α-cristobalite SiO2(101) with 4.9 single silanols per nm², etch step (*O)2(*S)SiF + HF(g) + NH3(g) → (*O)2SiF2 + *SH + NH3(g) (HF breaking the Si-S back bond, with NH3 as the proton's relay; S in place of one of the site's O neighbours), 1.63 nm² cell; rev-vdW-DF2//r²SCAN+rVV10 (remark: not checked against measurements; a proton is already shared or passed in the adsorbed state); total binding energy of the two coadsorbed reactants relative to the free molecules and surface (negative if bound) -1.67 eV